Simulation summary

Within HSE06 hybrid DFT, GaAl3As3Sb (R3m) is found to have a calculated band gap Eg of 1.03 eV.

Mg2CdZn5O8 (Cm) ((001) biaxial strain, ε = -1%) was studied in r2SCAN meta-GGA, where its calculated band gap Eg equals 1.32 eV.